Simulation summary

At the r2SCAN+rVV10 level, the reaction La-O + HBr → La-Br + H-O of one molecule with one La-O bond in amorphous phase of LaAlO3 (after reaction at a representative 2.43 Å La–O bond, attacked La with 8 O neighbours, leaving O with 4 La at 103°, 105°, 110° to the bond) (remark: a learned potential made the glass; other bonds change too; the molecule falls apart with no barrier; the attacked bond doesn't fully break) shows a net atomic charge on the attacked La (Bader) of 2.09 e, a net Bader charge on the departing O of -1.36 e, a Bader charge of the bromine from the molecule of -0.66 e and a Bader effective charge of the H atom that undergoes transfer of 0.58 e.